Computed values

ruthenium monosilicide (RuSi) [Pm-3m, No. 221], relaxed [100] tensile loading at a fixed hydrostatic pressure of 4 GPa, with the pressurized crystal as the stress and strain reference
functional: DFT-r2SCAN
remark: past the first instability in r2SCAN
strain perpendicular to both the pulling direction and [010] at 8.8% axial extension: -2.0 %
strain perpendicular to both the pulling direction and [010] at 10% axial extension: -2.4 %
strain perpendicular to both the pulling direction and [010] at 10.9% axial extension: -2.7 %
strain perpendicular to both the pulling direction and [010] at 12.5% axial extension: -3.3 %
strain perpendicular to both the pulling direction and [010] at 15% axial extension: -4.3 %

LiF [Fm-3m], in tension along [110], other stresses relaxed
functional: DFT-r2SCAN
remark: past the first instability in r2SCAN
strain perpendicular to both the pulling direction and [001] at 15% axial extension: 0.2 %
strain perpendicular to both the pulling direction and [001] at 17.5% axial extension: 0.5 %
strain perpendicular to both the pulling direction and [001] at 20% axial extension: 0.9 %
strain perpendicular to both the pulling direction and [001] at 22.5% axial extension: 1.2 %
strain perpendicular to both the pulling direction and [001] at 25% axial extension: 1.6 %
strain perpendicular to both the pulling direction and [001] at 27.5% axial extension: 2.3 %